DFT results

Formula; Symmetry; Case; Method; Work function Φ [eV]; measured
ZrTiSi4 (110) surface; F222; 8.5 Å film; WC; 3.7; -
MoSiC2 (11-20) surface; P63mc; 7.7 Å film; r2SCAN meta-GGA; 4.6; -
platinum (Pt); Fm-3m; (001) facet, 15.7 Å film; DFT (PBEsol); 5.8; Pt (Fm-3m): work function = 5.65 eV (thermionic)
nickel (Ni); Fm-3m; (001) facet, 5.2 Å film; DFT (PBE); 4.8; work function = 5.22 eV ((001) face)
TaNbTe8 (100) surface; P422; 13.0 Å film; DFT (PBEsol); 4.8; -
Ba2BiSb2 (001) surface; Immm; 10.0 Å film; DFT (PBEsol); 1.5; -
RhPt (110) surface; P4/mmm; 7.7 Å film; DFT (PBE); 5.4; -
PtPd (110) surface; I41/amd; 7.0 Å film; rev-vdW-DF2; 5.1; -
rocksalt titanium nitride (001) surface; -; 12.6 Å film; DFT (PBEsol); 3.0; TiN (Fm-3m): work function = 4.6 eV
Ru2GeSi (100) surface; P21; 9.6 Å film; DFT (PBE); 4.6; -
half-Heusler MnCoSb; F-43m; (110) surface, 4.1 Å film; DFT (PBE); 4.4; -
hcp Ag; P63/mmc; (0001) surface, 4.7 Å film; DFT (PBEsol); 4.7; Ag (phase not stated): work function = 4.26 eV (relatively uncertain value, photoemission)